CrN3Sr3 in P6_3/m, #176 | PBEsol | electronic DOS in a window of about ±0.4 eV centered on the Fermi energy 0.270 states/eV per atom
TiF in P42/mmc, at 10 GPa | PBE | electronic DOS in a window of about ±0.2 eV centered on the Fermi energy 0.968 states/eV per atom | ⟨vF⟩ 2.768 10⁵ m/s
zirconium(IV) carbide (ZrC) in Fm-3m, #225, same cell size and shape as TaC | r2SCAN+rVV10 | bulk elastic modulus 419 GPa [expt.: unstrained ZrC (cubic, Fm-3m): bulk modulus 223 GPa (polycrystal, 293 K)]
Li6Mn5O10 in P1, #1 | PBE+U | total magnetic moment per atom 0.24 μB per atom